Within DFT (PBEsol), random substitution of molybdenum by zinc in cubic Mo (space group Im-3m) (3.0 per 100 lattice sites) is found to have a r.m.s. atomic displacement √⟨u²⟩ relative to the lattice sites of 0.02 Å and a largest principal lattice strain in any cell vs. the perfect crystal at the same volume (±2 points) of 0.1 %.
A N atom occupying an O lattice site complexed with a Zn vacancy defect in B4 ZnO (net spin 1 μB at charge 0 and 2 μB at charge -1, in a metastable form at charge 0) was studied in r2SCAN meta-GGA (remark: one charge is never the lowest (negative U); may be a broken-symmetry spin state; such values missed their lab check), where its lattice relaxation energy in charge state 0, starting from the relaxed structure of charge state -1 equals 0.24 eV, its S (q = 0, from the q = -1 geometry) equals 4.3, its effective mode energy in charge state 0, one-dimensional 0/-1 configuration coordinate equals 22 meV, its lattice relaxation energy in charge state -1, starting from the relaxed structure of charge state 0 equals 0.25 eV, its S (q = -1, from the q = 0 geometry) equals 4.6 and its effective mode energy in charge state -1, one-dimensional 0/-1 configuration coordinate equals 26 meV.
Within rev-vdW-DF2, an ordered monolayer of the phosphonic acid C10H6F17O3P (R-PO(OH)2 → RPO3H* + ½ H2, R = 1H,1H,2H,2H-perfluorodecyl) on bare Ru(0001) substrate (3.17 molecules per nm², 2 per cell) (remark: not checked against measurements) is found to have a grafting energy per molecule from the vapour onto the ungrafted surface (favourable when negative) of -2.63 eV, a grafting energy per unit area from the vapour onto the ungrafted surface (negative = favourable) of -8.4 eV/nm² and a work function Φ of the uncoated substrate of 5.34 eV.
ZrCp(NMe2)3 adsorbed on hydroxylated monoclinic HfO2(001), with 7.6 bridging OH per nm² (coverage 0.95 per nm², intact) was studied in r2SCAN+rVV10 (remark: at best metastable, as a reacted form is lower in r2SCAN+rVV10), where its q_ads (Bader, net) equals 0.09 e and its shift in the local vacuum level above the surface upon adsorption equals -0.57 eV.
Within r2SCAN+rVV10, a 4-atom Mg cluster on monolayer MoTe2 (lowest heaped or upright form) is found to have a shortest intracluster Mg–Mg distance of 2.87 Å, a shortest interatomic distance to Te in the surface of 2.93 Å, a net Bader charge of the cluster of 2.36 e, a cluster-projected net spin moment, Hirshfeld scheme of 0.0 Bohr magnetons and an E_adh, frozen free-cluster reference (positive = bound) of 2.21 eV.
Within PBE0-D3(BJ) on r2SCAN+rVV10 geometries, the reaction Si-O + CH3OH → Si-OCH3 + H-O of one molecule with one Si-O bond in amorphous Si2N2O (at one 1.63 Å bond picked for a low transition state, with the attacked Si bonded to 3 O and 1 N, and the leaving O to 2 Si at an angle of 122° to the bond) (remark: not checked against measurements; a learned potential made the glass) is found to have a reactant complex energy with respect to the isolated molecule and the empty glass of -0.65 eV.
C on O's site next to Y on Hf's site in HfZrO4 (space group Pc) (polar orthorhombic phase, Hf and Zr in alternate (001) planes, charge 0, spin 1/2, on the O site with 2 Hf and 2 Zr at a mean 2.19 Å, about C1 symmetry, nucleus: Zr with 7 O at 1.99 to 2.28 Å, 4.54 Å from the atom with the most spin) was studied in HSE06 hybrid DFT (remark: this charge is never the stable one; the isotropic part is numerically unsure by about 3 MHz; the isotropic part lacks core polarization), where its A(⁹¹Zr) principal value (smallest in magnitude) equals -4.71 MHz, its intermediate-magnitude principal value of the ⁹¹Zr hyperfine tensor equals -4.90 MHz and its ⁹¹Zr principal hyperfine coupling constant of largest magnitude equals -7.66 MHz.
A suspended (111)-oriented film, 2.84 nm in thickness, of cubic ScAl2 (space group Fd-3m) (25 atomic layers, both faces Al-terminated and cut 1.64 Å above the next Sc layer) was studied in PBEsol on rescaled r2SCAN geometries (remark: this method missed its lab check on elements' work functions), where its work function equals 4.37 eV.
Within DD-r2SCAN, a Sn atom occupying a Si lattice site complexed with interstitial O in quartz (SiO2) (space group P3_221) (in its lowest form at each charge) (remark: the supercell may bias an open shell's anisotropy; not checked against measurements) is found to have a lowest principal value of the force dipole tensor at defect charge q = +1, Fermi level at the top of the valence band (positive when it dilates the crystal) of -0.9 eV, an intermediate principal value of the elastic dipole tensor (positive = expansive) for charge state +1, Fermi level at the VBM of 4.6 eV and a highest principal component of the elastic dipole tensor, P_max (charge state +1, Fermi level at the valence band maximum, positive for expansion of the host) of 13.2 eV.
CH2CH(ads) → CH2C(ads) + H(ads) on Al/Cu-terminated θ-CuAl2(101) was studied in rev-vdW-DF2 (remark: the surface itself rearranges), where its TS C···H distance (bond cleavage) equals 1.64 Å, its imaginary frequency of the transition state (magnitude, rigid slab) equals 1189 cm⁻¹, its transition-state net Bader charge of the adsorbate equals -1.45 e and its change in forward activation energy on including zero-point energy equals -0.20 eV.
The band of the O-H stretch of weakly hydrogen-bonded OH bonded to two Al (one mode per cell) at the reacting site after the step O-MoCl4* + H2O → O-MoCl3(OH)* + HCl (earlier: MoCl5 binds at O-H and loses Cl as HCl) on surface-hydroxylated α-Al2O3(0001) with bridge-bonded OH at an areal density of 15.3 nm⁻² (1.4 nm² cell) was studied in DFT (PBEsol) (remark: such values missed their lab check in r2SCAN+rVV10; the product may have lower forms), where its harmonic wavenumber equals 3669 cm⁻¹.
Within HSE06 on r2SCAN geometries, an H atom (neighbours Zn at 1.68 Å (which has 3 O), In at 1.87 Å (4 O); nearest O at 2.56 and 2.61 Å) at an O vacancy holding one H (charge -1; as H on metal; the missing O was bonded to 2 In, 1 Ga and 1 Zn; nearest metals In at 1.7 Å, Ga at 1.8 Å, Zn at 2.3 Å, In at 2.5 Å and Zn at 3.8 Å) in amorphous phase of In-Ga-Zn-O with 4:1:1 cation stoichiometry (remark: such values missed their lab check, which had only other elements; a learned potential made the glass; metals trap two of the electrons, and in HSE06 such forms are almost never as stable as charge +1) is found to have a ²H quadrupole coupling C_Q (eQV_zz/h) of 0.087 MHz and a ηQ of 0.04.